DFT results

* ScGeBi3Se7 (space group P3m1): GLLB-SC electron effective mass m* 0.21 m_0
* ordered Zr0.25Ti0.75O2 (space group C222), under biaxial strain of +2.4% in the (100) plane, other dimensions fixed: DFT (PBEsol) electron effective mass m* 0.69 m_0
* FeB-type TiSi (space group Pnma), +3% uniaxial strain along [001], other dimensions held: DFT (PBE) lowest ω_opt(Γ) (< 0 if imaginary) 156.4 cm^-1
* SnSi3O8 (space group P2/m): DFT (PBEsol) harmonic average of the effective mass of holes over crystal directions 1.321 m_0
* ordered Hf0.5Zr0.5S0.75Se1.25 (space group P3m1), (0001)-plane biaxial strain: +3%: HSE06@PBE calculated band gap 1.35 eV
* AgSc2GeN4 (space group P-6m2): PET-MAD-S 1.6 (machine-learned potential) elastic stiffness coefficient c44 69.57 GPa, Poisson's ratio (Hill) 0.382
* Sb3AlO4S2 (space group Amm2), pressure: 8 GPa: PET-OMat-S (machine-learned potential) volume per atom 14.9 Å³ per atom
* In2Al2PBi3 (space group Pmm2): DFT (PBEsol) volume per atom 31.3 Å³ per atom
* ordered Ge0.75Sn0.25 (space group P21/m): r2SCAN meta-GGA volume per atom 25.8 Å³ per atom
* Ba2CuTeO6 (space group I4/m), on the lattice of Sr2CuTeO6: DFT (PBEsol) calculated band gap 0.00 eV
* NiCoPI (space group P3m1): r2SCAN meta-GGA (remark: doubtful: it includes the strain energy of another functional's geometry) formation enthalpy 0.09 eV/atom
* GaIn2P3 (space group Imm2): DFT (PBEsol) volume per atom 23.5 Å³ per atom
* Fe3Mn (space group C2/m): TPSS calculated band gap 0.00 eV
* MgZnCl4 (space group C2/m): PBEsol+D3 formation enthalpy -1.71 eV/atom
* ordered Hf0.25Ti0.75O2 (space group Cmmm), (010)-plane biaxial strain: -1.5%: GLLB-SC calculated band gap 4.09 eV
* Sn2CdZnPbS5 (space group I4mm): DFT (PBE) volume per atom 23.4 Å³ per atom
* Al2NP (space group P3m1): HSE06 hybrid DFT calculated band gap 0.35 eV
* PtBi2 (space group P31m), -3% biaxial strain in the (0001) plane: PET-MAD-S 1.6 (machine-learned potential) E(ε) − E(0) 11.30 meV atom⁻¹, mean biaxial stress (tension positive) -2.252 GPa
* NiMoP2 (space group P-3m1), (0001)-plane biaxial strain: +0.8%: DFT (PBEsol) volume per atom 13.2 Å³ per atom
* Fe3Si (triiron silicide) (space group Fm-3m): WC total magnetic moment per atom 1.12 Bohr magnetons per atom [experimental value: saturation moment per atom 1.27 μB (D0_3, 6.5 K, bulk, prepared at 800 C)]
* β-MnO2 (space group P42/mnm): DFT (PBEsol) (remark: not the ground state) mass density 5.259 g cm⁻³, mean nearest-neighbour distance 1.869 Å, unit-cell parameter a 4.396 Å, unit-cell parameter c 2.842 Å, Mn-site bond length averaged over the 6 nearest neighbours 1.877 Å [experimental value: density 5 g/cm³ (pyrolusite, specific gravity), a = 4.41, c = 2.88 Å (rutile type, X-ray diffraction)]
* tetragonal tungsten disilicide (space group I4/mmm), under biaxial strain of -2.25% in the (100) plane, other dimensions fixed: DFT (PBE) N(E) within ~0.2 eV of EF 0.087 states/eV per atom, E(ε) − E(0) 26.36 meV atom⁻¹, mean biaxial stress (tension positive) -14.37 GPa
* HfSi3C4 (space group P3m1): GFN1-xTB (tight binding) (remark: doubtful) electron effective mass m* 3.33 m_0
* Ga5BAs6 (space group P3m1), (10-10)-plane biaxial strain: -1.5%: DFT (PBEsol) unit-cell parameter c 19.01 Å, mass density 5.315 g cm⁻³, mean nearest-neighbour distance 2.345 Å, shortest B nearest-neighbour distance 2.051 Å, maximum first-shell B–neighbour separation r_max 2.051 Å, lattice strain Δd/d0 of the (10-10) planes 1.087 %